VMo2O6 in P4_2/mnm, tetragonal
functional: HSE06
total magnetic moment per atom: 0.0 μB/atom

CuCd2InS4 in I-42m, tetragonal
functional: HSE06
lattice thermal conductivity along the most conductive direction at 300 K from the Boltzmann transport equation with HSE06: 8.34 W/m·K
HSE06 isotope effect P = κ_pure/κ_nat − 1 on the lattice thermal conductivity at 300 K: 0.97 %

KGdW2O8 in C2/c
functional: HSE06, on the structure from r2SCAN+U
clamped-ion dielectric permittivity ε(∞): 3.88

MgCr2Se4 in C2/m, monoclinic, wavelength: 193
functional: HSE06
HSE06 refractive index at 193 nm: 2.08
birefringence at 193 nm from the HSE06 band structure: 0.542

AlN in F-43m, cubic
functional: Boltzmann equation in the hybrid HSE06
relative weight of the Wigner coherence term in κ_lat at 300 K (BTE with the HSE06 hybrid functional): 0.57 %
ratio of largest to smallest principal lattice thermal conductivity at 300 K from the phonon Boltzmann equation at the HSE06 level: 1.00
HSE06-BTE phonon thermal conductivity at 300 K, minimised over all directions: 313.63 W/m·K
mode-averaged relative phonon linewidth ⟨Γ/ω⟩ (HSE06 + BTE, 300 K): 0.18 %
Tr(κph)/3 at 300 K at the HSE06 level: 313.6 W/m·K
observed: AlN (P63mc): thermal conductivity 170 W/(m K) (packaging material)

CsCrO3F in Cc, monoclinic
functional: r2SCAN
volume per atom: 20 Å^3/atom

W2N3 in P6_3/mmc, hexagonal
functional: r2SCAN, from the optical spectrum
ħω_p (Drude): 3.80 eV

Nb2VB6 in P6/mmm, (10-13) surface
functional: r2SCAN
work function φ: 4.4 eV

TbBiO3 in R3c, rhombohedral
functional: HSE06
E_form: -2.4 eV atom⁻¹

Cu3BS4 in I-42m
functional: r2SCAN
300 K resistivity of 8-nm-wide square nanowires from r2SCAN, corrected for spin-orbit interaction where applicable: 50.2 uOhm cm
Drude scattering time τ at 300 K: 17.6 fs
phonon contribution to the resistivity at 77 K from Ziman's formula with the r2SCAN functional and any spin-orbit coupling (SOC) correction: 4.17 uOhm cm
ħω_p (r²SCAN): 2.96 eV
r2SCAN phonon-limited temperature coefficient of resistivity α at 300 K with any correction for spin-orbit coupling: 0.400 % per K
resistivity along the most resistive direction divided by that along the least resistive (r²SCAN, any spin-orbit correction included): 1.33

Zn2VIO7 in Pc
functional: DD-RSH-CAM with spin-orbit coupling
calculated DD-RSH-CAM direct–fundamental gap difference Eg,dir − Eg: 0.00 eV

Cu2NiO2 in C2/c, monoclinic
functional: r2SCAN
maximum on-site magnetic moment: 1.47 μB
magnetisation μ0M: 0.00 T
energy gain of the FM state over the most stable alternative spin configuration: -3 meV per magnetic atom